Simulation summary

Q: What does r2SCAN give for Mn$_{4}$PdS$_{8}$ (space group #12)?
A: The net magnetic moment μ is 0.0 μB/atom.

Task: estimate the r2SCAN+rVV10 result for Ge$_{3}$ScTe$_{6}$ (space group #2) (temperature: 300).
Answer: κ$_{ph}$ ∥ c (300 K, BTE, r2SCAN) 0.52 W/m-K